DFT results

LDA run on C8H5BrN2O6 (P-1, No. 2) finished: calculated energy band gap = 2.37 eV